Computed values

Task: estimate the optB88-vdW result for BaHgS2 (space group Pmc21).
Answer: formation energy -1.29 eV per atom